At the DD-PBE0 on HSE06 geometries level, a manganese dopant on a silicon site in Si$_{2}$N$_{2}$O (Cmc2$_{1}$) (charge +1, spin 1, about C1 symmetry) shows a total spin population on the Mn atoms of 2.01 electrons, a total spin population on the N atoms of -0.07 electrons, a total spin population on the O atoms of 0.01 electrons and a total spin population on the Si atoms of 0.05 electrons.